Calculated properties

formula; space group; method; reflectance (450 nm) [%]; reflectance (550 nm) [%]; reflectance (633 nm) [%]; reflectance (650 nm) [%]
BiZn2IrO8; Cmmm; r2SCAN; 34; 35; 33; 33
LaPt₂AlSi; P4/nmm; r2SCAN; 39; 46; 51; 53
BaGaBi; P6₃mc; r2SCAN+rVV10; 48; 46; 47; 47
Hf₃Rh₅; Pbam; r2SCAN; 47; 51; 56; 55